Computed values

NpPt (Cmcm, orthorhombic) / DFT-PBEsol / density of states N(E) averaged over approximately EF ± 0.2 eV: 3.752 states/eV per atom / average Fermi velocity: 1.030 10⁵ m/s / spin polarisation in the vicinity of the Fermi level: 84.16 % / largest local magnetic moment (spin contribution): 3.354 μB
ZrNi₂Zn₃ (P6/mmm, hexagonal) / hybrid DFT (HSE06) (remark: doubtful: the average over energy may be far from the value at the Fermi level itself, and can even change the other way) / density of states N(E) averaged over approximately EF ± 0.2 eV: 0.440 states/eV per atom
AuAg₄ (I4/m, tetragonal) / r2SCAN+SOC / density of states N(E) averaged over approximately EF ± 0.2 eV: 0.253 states/eV per atom
ThCu₂Sb₂ (P3̄m1, trigonal), +1.5% biaxial strain in the (0001) plane / hybrid DFT (HSE06) / density of states N(E) averaged over approximately EF ± 0.2 eV: 0.069 states/eV per atom
Sc₄AuAg₂Cd (R3̄m, rhombohedral), +1% uniaxial strain along [0001] / hybrid DFT (HSE06) / density of states N(E) averaged over approximately EF ± 0.2 eV: 0.540 states/eV per atom
YbFeIn₅ (P4/mmm, tetragonal) / r2SCAN+SOC (remark: not the ground state; 4f moments left out) / density of states N(E) averaged over approximately EF ± 0.2 eV: 0.466 states/eV per atom / largest local magnetic moment (spin contribution): 2.553 μB / largest magnitude of the atomic orbital moment μL: 0.071 μB
Ti₂CuAl₂ (R3m, rhombohedral), -2% uniaxial strain along [0001] / BEEF-vdW / density of states N(E) averaged over approximately EF ± 0.2 eV: 0.765 states/eV per atom
YNi₂Zn (Pmma, orthorhombic), +3.6% shear strain between [100] and [001] / DFT (LDA) / density of states N(E) averaged over approximately EF ± 0.2 eV: 0.704 states/eV per atom
Y₃In₃Si (Imm2, orthorhombic), on the lattice of La3In3Si / mBEEF (remark: doubtful: the average over energy may be far from the value at the Fermi level itself, and can even change the other way) / density of states N(E) averaged over approximately EF ± 0.2 eV: 0.717 states/eV per atom
YGe₂ (Cmcm, orthorhombic), on the lattice of YSi2 / DFT (r2SCAN) / density of states N(E) averaged over approximately EF ± 0.2 eV: 0.390 states/eV per atom
CoPtPd2Si5 (P3m1), +3% uniaxial strain along [0001] / DFT (r2SCAN) / density of states N(E) averaged over approximately EF ± 0.2 eV: 0.336 states/eV per atom / uniaxial tensile stress (negative in compression): 3.410 GPa
VNi₃ (P6₃/mmc, hexagonal) / PBEsol+SOC / density of states N(E) averaged over approximately EF ± 0.2 eV: 0.865 states/eV per atom
Fe₃Pt₂Pd₅ (P4/mmm, tetragonal) / DFT-PBEsol (remark: doubtful) / density of states N(E) averaged over approximately EF ± 0.2 eV: 0.892 states/eV per atom / magnetocrystalline anisotropy energy (positive for an easy axis): -0.086 meV atom⁻¹ / magnetocrystalline anisotropy constant K (K > 0 for an easy axis): -0.998 MJ/m³
Zr8OsRu (P-1), +1.6% uniaxial strain along [001] / DFT-PBEsol / density of states N(E) averaged over approximately EF ± 0.2 eV: 1.123 states/eV per atom / E_strain: 2.703 meV atom⁻¹ / uniaxial tensile stress (negative in compression): 2.501 GPa
Au5Sn (R32) / WC (remark: doubtful: the k-mesh, or the interpolation on it, may be too coarse) / density of states N(E) averaged over approximately EF ± 0.2 eV: 0.281 states/eV per atom
SrPd₃Cu₂ (P6/mmm, hexagonal) / SCAN / density of states N(E) averaged over approximately EF ± 0.2 eV: 0.408 states/eV per atom
Ni5S (P-1), on the lattice of Pd5S / hybrid DFT (HSE06) (remark: doubtful: the cells may differ in a second way, such as a distortion that only some of them made, so their differences needn't come from the stated change) / density of states N(E) averaged over approximately EF ± 0.2 eV: 0.226 states/eV per atom / spin polarisation in the vicinity of the Fermi level: -4.38 % / largest local magnetic moment (spin contribution): 0.985 μB
vanadium dioxide(R), -2.25% uniaxial strain along [110] / DFT (r2SCAN) / density of states N(E) averaged over approximately EF ± 0.2 eV: 0.462 states/eV per atom / spin polarisation in the vicinity of the Fermi level: 100 % / largest local magnetic moment (spin contribution): 0.973 μB / E_strain: 7.727 meV atom⁻¹ / uniaxial tensile stress (negative in compression): -11.54 GPa
Mg₃Y₄Ga (P4/mmm, tetragonal), +4.5% biaxial strain in the (001) plane, other dimensions held / v2-sregTM / density of states N(E) averaged over approximately EF ± 0.2 eV: 0.999 states/eV per atom
ZnSiSe (P3m1, trigonal), on the lattice of ZnGeSe / DFT (LDA) / density of states N(E) averaged over approximately EF ± 0.2 eV: 0.321 states/eV per atom / average Fermi velocity: 8.453 10⁵ m/s
MgInSnSb (P4mm, tetragonal), +1.5% uniaxial strain along [001], other dimensions held / hybrid DFT (HSE06) (remark: doubtful) / density of states N(E) averaged over approximately EF ± 0.2 eV: 0.402 states/eV per atom / average Fermi velocity: 9.480 10⁵ m/s
Mg₂Cu (P3̄m1, trigonal) / DFT-PBEsol / density of states N(E) averaged over approximately EF ± 0.2 eV: 0.349 states/eV per atom
Nb₃B₄ (Immm, orthorhombic), +3% shear strain between [010] and [100] / LAK / density of states N(E) averaged over approximately EF ± 0.2 eV: 0.274 states/eV per atom
Ca₂Au₅Al₂ (P4/mmm, tetragonal), -0.5% biaxial strain in the (100) plane / BLYP (remark: doubtful) / density of states N(E) averaged over approximately EF ± 0.2 eV: 0.478 states/eV per atom
Sr₆IrO (P3̄1m, trigonal), +1.6% uniaxial strain along [0001] / DFT (r2SCAN) / density of states N(E) averaged over approximately EF ± 0.2 eV: 0.634 states/eV per atom / E_strain: 1.960 meV atom⁻¹ / uniaxial tensile stress (negative in compression): 0.943 GPa
Nb5CN4 (R-3m) / DFT (LDA) (remark: doubtful) / density of states N(E) averaged over approximately EF ± 0.2 eV: 0.477 states/eV per atom
C15 ScAl₂ (Fd3̄m, cubic) / rSCAN (remark: doubtful) / density of states N(E) averaged over approximately EF ± 0.2 eV: 0.579 states/eV per atom
ErZrCo2 (Fm-3m), +3% biaxial strain in the (110) plane / HISS / density of states N(E) averaged over approximately EF ± 0.2 eV: 0.365 states/eV per atom / spin polarisation in the vicinity of the Fermi level: 33.94 % / largest local magnetic moment (spin contribution): 2.740 μB
vanadium ditelluride (R3m, rhombohedral) / DFT (LDA) (remark: doubtful: differences from other cells or methods may come from unequal k-meshes, smearings or other settings) / density of states N(E) averaged over approximately EF ± 0.2 eV: 0.764 states/eV per atom / spin polarisation in the vicinity of the Fermi level: -23.66 % / largest local magnetic moment (spin contribution): 0.593 μB
MoRu₃ (Pmm2, orthorhombic), -1% uniaxial strain along [010] / DFT (LDA) / density of states N(E) averaged over approximately EF ± 0.2 eV: 0.910 states/eV per atom / average Fermi velocity: 4.526 10⁵ m/s
ZrTaRu₂ (P4/mmm, tetragonal) / r2SCAN+D3(BJ)-ATM / density of states N(E) averaged over approximately EF ± 0.2 eV: 0.748 states/eV per atom / average Fermi velocity: 3.739 10⁵ m/s
Co₃Ni₂Si₅ (P4/mmm, tetragonal) / hybrid DFT (HSE06) / density of states N(E) averaged over approximately EF ± 0.2 eV: 0.123 states/eV per atom / spin polarisation in the vicinity of the Fermi level: 25.24 % / largest local magnetic moment (spin contribution): 1.087 μB